{"compound": "AgCuO2", "space_group": "C2/m, #12", "method": "r²SCAN", "formation energy [eV atom⁻¹]": -0.48}
{"compound": "Ho3Pt", "space_group": "Pnma, #62", "method": "r²SCAN", "formation energy [eV atom⁻¹]": -0.81}
{"compound": "CsLiNi12Sb2O18", "space_group": "P1, #1", "method": "r²SCAN+U", "formation energy [eV atom⁻¹]": -1.40}
{"compound": "Sb4TeSe5", "space_group": "Cm", "method": "r²SCAN+rVV10", "formation energy [eV atom⁻¹]": -0.25}
{"compound": "KLaBe2Si2", "space_group": "P-3m1, #164", "method": "r²SCAN", "formation energy [eV atom⁻¹]": -0.21}
{"compound": "BeSiB2N4", "space_group": "Pc, #7", "method": "HSE", "formation energy [eV atom⁻¹]": -1.20}
{"compound": "SrIn2Ta2O7", "space_group": "I4/mmm, #139", "method": "r²SCAN+rVV10", "formation energy [eV atom⁻¹]": -2.61}
{"compound": "KMg2(BF4)F4", "space_group": "C2/m, #12", "method": "r²SCAN", "formation energy [eV atom⁻¹]": -3.46}
{"compound": "NaHf2Ta4Bi2", "space_group": "I4/mmm, #139", "method": "r²SCAN", "formation energy [eV atom⁻¹]": -0.11}
{"compound": "CaGa2SiO6", "space_group": "P21/c", "method": "r²SCAN", "formation energy [eV atom⁻¹]": -2.67}
{"compound": "Mg2RuH6", "space_group": "Fm-3m, #225", "method": "r²SCAN", "formation energy [eV atom⁻¹]": -0.40}
{"compound": "ScHf4TaSi4", "space_group": "P4/mnc, #128", "method": "r²SCAN", "formation energy [eV atom⁻¹]": -0.81}
{"compound": "Sr7Mn16GeF48", "space_group": "P31m, #157", "method": "HSE", "formation energy [eV atom⁻¹]": -3.19}
{"compound": "NiPt2P6", "space_group": "Pbca", "method": "r²SCAN", "formation energy [eV atom⁻¹]": -0.66}
{"compound": "RaSi2O5", "space_group": "Pnma", "method": "HSE", "formation energy [eV atom⁻¹]": -3.02}
{"compound": "RbMnZnAs2", "space_group": "Pnma, #62", "method": "r²SCAN", "formation energy [eV atom⁻¹]": -0.43}
{"compound": "SnBi", "space_group": "P63/mmc, #194", "method": "r²SCAN+rVV10", "formation energy [eV atom⁻¹]": 0.07}
{"compound": "HgTe2", "space_group": "P3221, #154", "method": "HSEsol", "formation energy [eV atom⁻¹]": -0.11}
{"compound": "Y2W3O12", "space_group": "C2/c", "method": "HSE", "formation energy [eV atom⁻¹]": -2.68, "experimental value": "Y2W3O12 (Pbcn): formation enthalpy = -4740 kJ/mol"}
{"compound": "Y3InAs4", "space_group": "Pm-3m", "method": "r²SCAN", "formation energy [eV atom⁻¹]": -1.33}
{"compound": "Dy6Ni16Si7", "space_group": "Fm-3m", "method": "r²SCAN", "formation energy [eV atom⁻¹]": -0.69}
{"compound": "Au2Ti4N3", "space_group": "R-3m, #166", "system": "non-spin-polarized", "method": "r²SCAN", "formation energy [eV atom⁻¹]": -1.43}
{"compound": "Se16O31", "space_group": "P1", "method": "r²SCAN+rVV10", "formation energy [eV atom⁻¹]": -0.72}
{"compound": "Ge2SiO6", "space_group": "P21/c", "method": "r²SCAN", "formation energy [eV atom⁻¹]": -2.15}